Simulation summary

CMoNTa (space group P-3m1, #164), P_C defect, 1 in 8 by BLYP => electronic DOS in a window of about ±0.4 eV centered on the Fermi energy 0.345 states/eV per atom
MnGa2Se4 (manganese gallium selenide) (space group I-4, #82), Ge_Ga defect (site 2 of 2), 25% Ge by TASK => net spin magnetic moment per cell 9.059 μB, maximum atom-resolved spin moment 4.412 μB
Hf-Zr-Mo-Ir compound HfZrMoIr (space group F-43m, #216), (110) face, 9.2 Å film by LDA => electronic DOS in a window of about ±0.2 eV centered on the Fermi energy 1.081 states/eV per atom
Heusler Co2GaMn, Ru_Co defect, 1 in 16 by PBEsol => a-axis lattice constant 5.655 Å, avg. dopant–NN distance (8 neighbors) 2.499 Å, volumetric strain based on volume per atom 1.154 %
Sc-Rh-Pd-Ag compound Sc4RhPd2Ag (space group R-3m, #166), (10-10) face, 5.3 Å film by PBEsol => electronic DOS in a window of about ±0.2 eV centered on the Fermi energy 0.773 states/eV per atom
La-Ir-Zn-Pd compound La2Ir2ZnPd (space group C2/m, #12) by HSE12s => electronic DOS in a window of about ±0.4 eV centered on the Fermi energy 0.340 states/eV per atom, formation energy referenced to the Imma phases of LaIrPd and LaIrZn -93.11 meV per atom
Al3As4B3Sb2 (space group P3m1, #156), Te_As defect (site 2 of 4), 1 in 12 by PBEsol => substitution energy E_sub 0.67 eV
Mg-Y-Pd-Au compound MgYPdAu (space group F-43m, #216), (110) face, 9.6 Å film by PBEsol => workfunction 3.39 eV
Al4As4SeZn(11-20) (space group R3m, #160), 6.0 Å film by MACE-MPA-0+D3(BJ) (machine-learned potential) => surface energy σ 0.83 J m-2
Rb2NiSb2 (rubidium nickel antimonide), slab model of the (100) surface, about 7 Å thick (on the ordered crystal's own axes), with P for the outermost Sb by PBEsol => electron affinity (EA) 1.07 eV
B2CrO6Zn (space group R-3, #148), neutral V_Cr defect, 40-atom cell by r2SCAN => mean outward relaxation of the nearest neighbours around the defect 0.222 Å, largest displacement magnitude among host-lattice atoms 0.267 Å
Ca-Pt-In compound Ca3Pt8In (space group Cm, #8) by vdW-DF3-opt2 => electronic DOS in a window of about ±0.4 eV centered on the Fermi energy 0.460 states/eV per atom
Pd-Zn-In compound Pd3ZnIn2 (space group P4/mmm, #123), (101) face, 6.0 Å film by PET-MAD-S 1.6 (machine-learned potential) => surface energy σ 1.26 J m-2
tetragonal PdS, Bi_Pd defect (site 3 of 3), 1 in 16 by PBEsol => substitution energy E_sub 0.77 eV
Cu-Al compound Cu3Al4 (space group R-3m, #166), (11-20) face, 4.2 Å film by HSE06 => workfunction 4.45 eV
TiSi2NbC4 (space group P3m1), neutral Nb-on-Ti antisite, 32-atom cell, from the pure elements by r2SCAN => formation enthalpy 1.01 eV
BeZnS2 (beryllium zinc sulfide), slab model of the (010) surface, about 7 Å thick ({110} on the underlying cubic axes), with Te for the outermost S by PBEsol => electron affinity (EA) 3.26 eV
Sr-Mg-Ag compound SrMgAg, slab model of the (100) surface, about 9 Å thick (on the ordered crystal's own axes), with Cd for the outermost Ag by HSE06 => electronic DOS in a window of about ±0.2 eV centered on the Fermi energy 0.667 states/eV per atom
In3Ti2SnO6 (space group C2/m) by PBEsol => mean atomic volume 14.5 A^3/atom
W2S3Se (space group Pc) by HSE03 => computed bandgap energy 1.48 eV
La-Ni-Bi compound LaNiBi (space group F-43m, #216) by DSH => computed width of the largest electronic gap close to E_F 0.287 eV, computed energy separation between the highest filled and lowest empty states 0.287 eV
La-Ga compound LaGa3 (space group P63/mmc, #194), Si_Ga defect, 1 in 18 by r2SCAN+SOC => electronic DOS in a window of about ±0.4 eV centered on the Fermi energy 0.274 states/eV per atom
Gd-Pt-In compound GdPt2In (space group P63/mmc, #194), (10-10) face, 7.9 Å film by r2SCAN => electronic DOS in a window of about ±0.2 eV centered on the Fermi energy 0.467 states/eV per atom, spin polarization near the Fermi level 1.60 %, maximum atom-resolved spin moment 6.882 μB
Sr2ZnO3 (strontium zinc oxide) (space group C2/c, #15), Al_Zn defect, 1 in 4 by r2SCAN => substitution energy E_sub -1.77 eV